According to r2SCAN meta-GGA, a 2D sheet of VCl3 has a magnetic moment of 0.50 μB per atom. According to PBEsol+D3(BJ)-ATM, UMo6S8 in R-3 has a magnetic moment of 0.13 μB per atom. At the rVV10 level, C10H12Br2CuN4O2 in #2 (at 4 GPa) shows a magnetic moment of 0.03 μB per atom. According to LAK, Ni2CoTi in #123 (remark: doubtful) has a magnetic moment of 0.22 μB per atom. According to DFT-LDA, CoNi5Ir in I4mm has a magnetic moment of 0.64 μB per atom. At the DFT (PBEsol) level, Ni9ScY2 in #166 shows a magnetic moment of 0.04 μB per atom. At the DFT-LDA level, MoAg4 in I4/m (remark: doubtful: the run may have ended in a false, metastable or unconverged electronic or spin state) shows a magnetic moment of 0.00 μB per atom. At the DFT (PBEsol) level, Mn2LuBaO6 in #123 shows a magnetic moment of 0.69 μB per atom.